gas-phase dissociation (SiMeCl2)2 → CH3SiClSiCl2CH3 + Cl, parent molecule: 1,1,2,2-tetrachloro-1,2-dimethyldisilane | CCSD(T)//ωB97X-D3(BJ) (remark: not checked against measurements) | bond dissociation energy (BDE) at 0 K: 4.72 eV
gas-phase dissociation Hf(NH2)(NMe2)3 → Hf(NMe2)3 + NH2 | ωB97M-V//ωB97X-D3(BJ) (remark: not checked against measurements) | bond dissociation energy (BDE) at 0 K: 4.68 eV
the gas-phase dissociation W(CO)5(N2) → W(CO)5 + N2 | PBE0-D3(BJ)//ωB97X-D3(BJ) (remark: not checked against measurements) | bond dissociation energy (BDE) at 0 K: 1.07 eV
the gas-phase dissociation SiH2(NSi2H6) → SiH(NSi2H6) + H | CCSD(T)//ωB97X-D3(BJ) (remark: not checked against measurements) | bond dissociation energy (BDE) at 0 K: 2.30 eV
gas-phase dissociation SnCl2(OEt) → SnCl(OEt) + Cl | r2SCAN-D4//ωB97X-D3(BJ) (remark: not checked against measurements) | bond dissociation energy (BDE) at 0 K: 2.01 eV
reaction ZrHF₂(g) → ZrHF(g) + F(g) | B2GP-PLYP-D3(BJ)//ωB97X-D3(BJ) (remark: not checked against measurements) | bond dissociation energy (BDE) at 0 K: 6.97 eV
bond scission in a free AlF₃(CO) molecule to form AlF₃ and CO | ωB97M-V//ωB97X-D3(BJ) (remark: not checked against measurements) | bond dissociation energy (BDE) at 0 K: 0.57 eV
gas-phase dissociation CrO2Me2 → Cr(O)Me2 + O | ωB97M-V//ωB97X-D3(BJ) (remark: not checked against measurements; unsure, as CCSD(T) disagrees; the double hybrid and the other functionals disagree) | bond dissociation energy (BDE) at 0 K: 4.61 eV
gas-phase dissociation InMe3(SMe2) → InMe2(SMe2) + CH3 | r2SCAN-D4//ωB97X-D3(BJ) (remark: not checked against measurements) | bond dissociation energy (BDE) at 0 K: 2.51 eV
bond scission in a free Ni(CO)₃(PH₃) molecule to form Ni(CO)₃ and PH₃ | ωB97M-V//ωB97X-D3(BJ) (remark: not checked against measurements) | bond dissociation energy (BDE) at 0 K: 0.86 eV
bond scission in a free SiCl₃(OH) molecule to form SiCl₃ and OH | B2GP-PLYP-D3(BJ)//ωB97X-D3(BJ) (remark: not checked against measurements) | bond dissociation energy (BDE) at 0 K: 5.46 eV
reaction WOBr₃(g) → WBr₃(g) + O(g) | CCSD(T)//ωB97X-D3(BJ) (remark: not checked against measurements; some of this molecule's thresholds have a large triples correction) | bond dissociation energy (BDE) at 0 K: 7.10 eV
reaction LuOCl(g) → LuCl(g) + O(g) | ωB97M-V//ωB97X-D3(BJ) (remark: not checked against measurements) | bond dissociation energy (BDE) at 0 K: 5.41 eV
the gas-phase dissociation PF2 → PF + F | CCSD(T)//ωB97X-D3(BJ) (remark: not checked against measurements) | bond dissociation energy (BDE) at 0 K: 5.07 eV
reaction NFBr₂(g) → NFBr(g) + Br(g) | PBE0-D3(BJ)//ωB97X-D3(BJ) (remark: not checked against measurements) | bond dissociation energy (BDE) at 0 K: 1.06 eV
the gas-phase dissociation Hnacnac → CH3NHCCHC(CH3)NCH3 + CH3, parent molecule: N,N'-dimethyl-2,4-pentanediimine (enamine) | r2SCAN-D4//ωB97X-D3(BJ) (remark: not checked against measurements) | bond dissociation energy (BDE) at 0 K: 3.97 eV
reaction TaH₂Cl(g) → TaH₂(g) + Cl(g) | CCSD(T)//ωB97X-D3(BJ) (remark: not checked against measurements; a ground state's spin is unsure) | bond dissociation energy (BDE) at 0 K: 5.25 eV
the gas-phase dissociation RuHCl2 → RuCl2 + H | ωB97M-V//ωB97X-D3(BJ) (remark: not checked against measurements) | bond dissociation energy (BDE) at 0 K: 2.25 eV
reaction YFCl₂(g) → YCl₂(g) + F(g) | ωB97M-V//ωB97X-D3(BJ) (remark: not checked against measurements) | bond dissociation energy (BDE) at 0 K: 6.83 eV
bond scission in a free Ir(SiH₃)(CO)₄ molecule to form Ir(SiH₃)(CO)₃ and CO | PBE0-D3(BJ)//ωB97X-D3(BJ) (remark: not checked against measurements) | bond dissociation energy (BDE) at 0 K: 1.31 eV
bond breaking in a free SeF molecule to give neutral Se and F atoms | PBE0-D3(BJ)//ωB97X-D3(BJ) (remark: not checked against measurements) | bond dissociation energy (BDE) at 0 K: 3.39 eV
the gas-phase dissociation 1-C6H12 → CH3CH2CH2CHCHCH2 + H, parent molecule: 1-hexene | ωB97M-V//ωB97X-D3(BJ) (remark: not checked against measurements) | bond dissociation energy (BDE) at 0 K: 3.56 eV
gas-phase dissociation TaCl3(OEt) → TaCl3 + OEt | PBE0-D3(BJ)//ωB97X-D3(BJ) (remark: not checked against measurements; a ground state's spin is unsure; a structure keeps a stray imaginary mode) | bond dissociation energy (BDE) at 0 K: 4.45 eV
gas-phase dissociation SiMe(NH2)2 → Si(NH2)2 + CH3 | PBE0-D3(BJ)//ωB97X-D3(BJ) (remark: not checked against measurements) | bond dissociation energy (BDE) at 0 K: 1.76 eV
the gas-phase dissociation InH(NEtMe) → In(NEtMe) + H | r2SCAN-D4//ωB97X-D3(BJ) (remark: not checked against measurements) | bond dissociation energy (BDE) at 0 K: 1.18 eV
bond scission in a free GaH(NH₂)₂ molecule to form GaH(NH₂) and NH₂ | PBE0-D3(BJ)//ωB97X-D3(BJ) (remark: not checked against measurements) | bond dissociation energy (BDE) at 0 K: 3.75 eV
reaction GeClBr₃(g) → GeClBr₂(g) + Br(g) | B2GP-PLYP-D3(BJ)//ωB97X-D3(BJ) (remark: not checked against measurements) | bond dissociation energy (BDE) at 0 K: 3.11 eV
bond scission in a free ZnH(CF₃) molecule to form ZnH and CF₃ | r2SCAN-D4//ωB97X-D3(BJ) (remark: not checked against measurements) | bond dissociation energy (BDE) at 0 K: 2.91 eV
gas-phase dissociation AlH2(iPr) → AlH(iPr) + H | r2SCAN-D4//ωB97X-D3(BJ) (remark: not checked against measurements) | bond dissociation energy (BDE) at 0 K: 3.39 eV
gas-phase dissociation RhCp(N2) → Rh(N2) + Cp | ωB97M-V//ωB97X-D3(BJ) (remark: not checked against measurements; a ground state's spin is unsure) | bond dissociation energy (BDE) at 0 K: 2.97 eV
bond scission in a free Mg(OH)₂ molecule to form Mg(OH) and OH | PBE0-D3(BJ)//ωB97X-D3(BJ) (remark: not checked against measurements) | bond dissociation energy (BDE) at 0 K: 4.41 eV
reaction MoO₂FCl(g) → MoO₂F(g) + Cl(g) | B2GP-PLYP-D3(BJ)//ωB97X-D3(BJ) (remark: not checked against measurements) | bond dissociation energy (BDE) at 0 K: 4.39 eV